First-principles data

BaY2Te4 (space group Cmcm) / r²SCAN+rVV10 / average electron effective mass 0.44 m₀
NaOsBr6 (space group C2/c) / r²SCAN+rVV10 / average electron effective mass 2.80 m₀
TcC4H6S4 (space group C2/m) / r²SCAN+rVV10 / average electron effective mass 5.40 m₀
FrAlF4·2H2O (space group C2/c) / r²SCAN / average electron effective mass 0.47 m₀
KBeGaBr4 (space group P21/m) / r²SCAN+rVV10 / average electron effective mass 1.30 m₀
Hg2Ta2F11 (space group C2/c) / r²SCAN / average electron effective mass 0.30 m₀
K2TeF7 (space group C2/c) / r²SCAN / average electron effective mass 16.00 m₀
KNa2Ag3Cl6 (space group C2/m) / r²SCAN+rVV10 / average electron effective mass 0.38 m₀